Simulation summary

AlGaMgO4 (C2/m) by r2SCANh => calculated widest gap in the density of states around E_F 5.502 eV, calculated energy separation between the highest filled and lowest empty states 5.502 eV
Ru2O5(100) slab (C2/m), 7.7 Å film by BEEF-vdW => specific surface energy 0.67 J m-2
Ni9Pt3Fe4 (Cmmm), neutral Pt vacancy (site 1 of 2), 32-atom cell, from the pure elements by DFT-r2SCAN => E_f 2.27 eV
Ti6O (C2/m), Pb substituting for Ti, 1 in 24 by r2SCAN+rVV10 => mean density of states in a window of roughly ±0.4 eV centred on E_F 0.864 states/eV per atom
GaAs, Mo substituting for Ga, 1 in 16 by DFT-r2SCAN => calculated widest gap in the density of states around E_F 0.504 eV, calculated energy separation between the highest filled and lowest empty states 0.000 eV [experiment: undoped GaAs (F-43m): band gap 1.42 eV (300 K, bulk)]
MoTa5 (C2/m) by DFT-r2SCAN => shortest interatomic distance d_min 2.763 angstrom
Sn2Al2La3(100) slab (Immm), 11.0 Å film by HSEsol => calculated VBM–CBM gap 0.00 eV
InScGe2O7 (C2), neutral O vacancy (site 1 of 4), 33-atom cell, from the pure elements by r2SCAN+rVV10 => E_f 3.90 eV
Ti5Si4 (P41212), Al substituting for Si (site 2 of 2), 1 in 16 by N12 => mean density of states in a window of roughly ±0.4 eV centred on E_F 0.704 states/eV per atom
PtSnS2Se2, nanosheet by DFT-r2SCAN (remark: doubtful) => ionization potential (IP) 5.73 eV
Sc5SbSe5, (100) film, about 12 Å thick (on the ordered crystal's own axes), with Al for the outermost Sc by vdW-DF2 => mean density of states in a window of roughly ±0.2 eV centred on E_F 0.236 states/eV per atom
ZrTi2MoN2 (P2/m), B substituting for N (next to 4 Ti and 2 Zr), 1 in 8 by DFT-r2SCAN => substitution energy 3.54 eV